Computed values

reaction Ru(C2H5)Cp(CO)2* → Ru(cyclo[CCHCHCHCH])(C2H5)(CO)2* + H* on Ru(0001) precovered with 3.8 NH per nm², 1.59 nm² cell; harmonic transition-state theory on optB88-vdW//rev-vdW-DF2 (remark: the same calculation in rev-vdW-DF2 missed its lab check on clean surfaces' barriers; the barrier may be too high, as the path starts above the reactants' lowest state; may be too fast, as any rise to the separated fragments isn't counted); lg(k_fwd/s⁻¹) at 200 °C: 7.5; lg(k_fwd/s⁻¹) at 300 °C: 8.4; lg(k_fwd/s⁻¹) at 400 °C: 9.1; log10 of the probability of reaction per impinging gas molecule at 300 °C, provided the layer does not block it: 0.0
loss of one F atom from adsorbed MoOF2 to the Mo(111) surface, leaving MoOF* and F*; harmonic transition-state theory on optB88-vdW//rev-vdW-DF2 (remark: the same calculation in rev-vdW-DF2 missed its lab check on barriers); lg(k_fwd/s⁻¹) at 200 °C: 10.8; lg(k_fwd/s⁻¹) at 300 °C: 11.2; lg(k_fwd/s⁻¹) at 400 °C: 11.5; log10 kb (s⁻¹ per site, unit coverages) at 300 °C: 11.2